Calculated properties

Q: What does r²SCAN+D3(BJ) give for K2NaLiCu4Se4 in C2/m, #12?
A: The computed band gap is 0.74 eV.

Task: estimate the DFT (PBEsol) result for intermetallic SrAuSn in P63/mmc, #194 (on the lattice of BaAuSn).
Answer: computed band gap 0.00 eV

Q: What does TASK give for sodium lithium selenide (Na3LiSe2) in P-4m2, #115?
A: The computed band gap is 4.70 eV.

Q: What does DFT (LDA) give for intermetallic ZrTiCoPd in P4mm, #99?
A: The computed band gap is 0.00 eV.